First-principles data

Q: What does ωB97M-V//ωB97X-D3(BJ) give for gaseous SeH (name: selenium monohydride)?
A: The Se 4p share of the orbital emptied by vertical ionization is 100 % and the root-mean-square radius of the orbital emptied by vertical ionization is 1.4 Å.

Task: estimate the ωB97M-V//ωB97X-D3(BJ) result for gaseous SeH(SH) (name: hydrido(sulfanyl)selenium).
Answer: Se 4p share of the orbital emptied by vertical ionization 92 % and root-mean-square radius of the orbital emptied by vertical ionization 1.5 Å